| formula | symmetry | system | theory | remark | result |
|---|---|---|---|---|---|
| a-InGaZnO (In:Ga:Zn = 10:1:1) | - | In atom (bonded to 6 O at 2.10 to 2.24 Å), defect-free quenched configuration #7 | r2SCAN meta-GGA | such values missed their lab check, which had only other elements; a learned potential made the glass | quadrupole coupling C_Q of ¹¹⁵In 228 MHz; field-gradient asymmetry η 0.51 |
| RhCl(CO)$_{2}$/RhAl(110) adsorption system (Al/Rh-terminated, 15.8 Al/nm² preadsorbed) | - | in-plane cell area 1.01 nm² | rev-vdW-DF2 | this method missed its lab check on clean surfaces; the surface itself rearranges; a bond is so stretched that an adsorbate may be little more than its pieces; an adsorbed state may be short-lived; it may split as it lands | adsorption energy (negative if bound) -3.68 eV |
| ordered AlSb$_{0.125}$As$_{0.875}$ | F$\bar{4}$3m | substitutional N on the As site (N$_{\mathrm{As}}$), ordered-alloy host, defect on the 24g position with 4 Al neighbours (mean distance 2.47 Å), pure elements as chemical-potential references, Δμ = 0 | rev-vdW-DF2 with HSE06 band edges | not checked against measurements | formation energy with Fermi level in mid gap -0.09 eV; most stable charge with Fermi level in mid gap 0.00 e |
| reaction Ni(CH2CHCH2)(Cp)* → Ni(Cp)* + CH2CHCH2* on Al/Ni-terminated NiAl(110) precovered with 10.7 H per nm² | - | in-plane cell area 0.94 nm² | RPBE//rev-vdW-DF2 | DFT didn't follow the whole path | energy of the transition state relative to the gas-phase reactant 1.27 eV |
| Ga-Zn-O in the amorphous phase (Ga:Zn at. ratio 2:1) | - | O atom (bonded to 2 Ga and 1 Zn; 3.32 Å from the defect) at an O vacancy holding two H (charge +2; as one H on metal and a hydroxyl; the missing O was bonded to 2 Ga and 2 Zn; nearest metals Ga at 1.7 Å, Ga at 2.3 Å, Zn at 2.4 Å, Zn at 2.5 Å and Ga at 3.5 Å) | r2SCAN meta-GGA | such values missed their lab check; a learned potential made the glass | quadrupole coupling C_Q of ¹⁷O 5.65 MHz; field-gradient asymmetry η 0.57 |
| near-interface N_O in an a-HfO$_{2}$/a-In$_{3}$GaZn$_{2}$O$_{8}$ stack | - | at a depth of 2.6 Å in amorphous In$_{3}$GaZn$_{2}$O$_{8}$ from interface 1 | r2SCAN meta-GGA | one site in one model; the glass itself may hold the carrier; includes a wider rearrangement of the stack; its depth differs with its charge; the same calculation in HSE06 missed its lab check | transition level above valence band of amorphous In3GaZn2O8 (+5/+4) 0.60 eV; transition level above valence band of amorphous In3GaZn2O8 (+4/-1) 0.84 eV |
| m-hafnium oxide | - | H-In pair (H$_{\mathrm{i}}$–In$_{\mathrm{Hf}}$), charge -1, spin 1/2, about C1 symmetry, nucleus: Hf with 7 O at 2.04 to 2.24 Å, 3.54 Å from the atom with the most spin | DD-PBE0 on HSE06 geometries | this charge is never the stable one | net spin on the atom (in its Voronoi cell) 0.011 electrons |
| hydroxylated (101) face of α-cristobalite SiO$_{2}$ with 4.9 OH nm⁻² present as single silanols | - | band of the wag of CH2 bonded to two C (mixed with the twist of CH2 bonded to two C; C-C stretch of CH2 bonded to two C; the lower in wavenumber of 2 such; one mode per cell) at the reacting site after the step Ru(chd)(CO)3 → Ru(chd)(CO)2* + CO (chd = 1,3-cyclohexadiene), in-plane cell area of 1.6 nm² | DFT (PBEsol) | such values missed their lab check in r2SCAN+rVV10; the product may have lower forms | harmonic wavenumber 1243 cm-1 |
| gas-phase protolysis Ru(Me-amd)2(CO)2 + H2O2 → Ru(Me-amd)(OOH)(CO)2 + HMe-amd | - | HMe-amd: N,N'-dimethylacetamidine, Me-amd: N,N'-dimethylacetamidinate | ωB97M-V//ωB97X-D3(BJ) | - | Eckart tunneling factor at the highest transition state (100 °C) 1; Eckart tunneling factor at the highest transition state (200 °C) 1; Eckart tunneling factor at the highest transition state (300 °C) 1; Eckart tunneling factor at the highest transition state (400 °C) 1 |
| one iridium atom incorporated on the silicon sublattice of NiSi at 5.0 Å below the Ni/Si-terminated (010) face | - | shortest axis b, longest axis c | rev-vdW-DF2 | this method missed its lab check on pure metals | substitution energy (Ir taken from solid Ir, Si returned to solid Si) 2.37 eV |
| Ga-Zn-O in the amorphous phase (Ga:Zn at. ratio 5:1) | - | Ga atom (bonded to 6 O at 1.97 to 2.20 Å), defect-free quenched configuration #3 | HSE06 on r2SCAN geometries | such values missed their lab check; a learned potential made the glass | quadrupole coupling C_Q of ⁷¹Ga -8.4 MHz |
| amorphous ZrO2 on amorphous Al2O3 | - | O atom (bonded to 3 Zr at 2.00 to 2.10 Å; 2.5 Å from the defect's centre; 1.5 Å into the amorphous ZrO2 from the interface) at an O vacancy (charge 0; 1.9 Å into the amorphous ZrO2 from the interface) in a stack | HSE06 ΔSCF | atoms' shifts narrowly missed their lab check; one small model of the interface | core-level O 1s binding-energy shift (relative to the mean line inside the amorphous ZrO2 without the defect) 0.25 eV |